formula & system & functional & remark & result \\
\hline
a free-standing (010) film of 2 cation layers cut from non-polar orthorhombic (Pbcn) Hf0.5Zr0.5O2 & indexed on a 4.9 × 5.7 × 5.2 Å cell, Hf and Zr in alternate planes, bare & HSE06 on r2SCAN+rVV10 geometries & not checked against measurements; it may have no barrier to the lower form; only metastable & γ_surf (mean of both faces) 2.4 J m⁻²; total energy relative to the bulk m-phase (P21/c) 1985.2 meV per cation; magnitude of the vacuum potential step across the slab 0.32 eV \\
free-standing (011) slab of monoclinic (P21/c) ZrO2 with 5 cation layers & bare surfaces & one-shot HSE06 on r2SCAN+rVV10 orbitals and geometries & not checked against measurements & γ_surf (mean of both faces) 1.6 J m⁻²; total energy relative to the bulk m-phase (P21/c) 770.1 meV per cation \\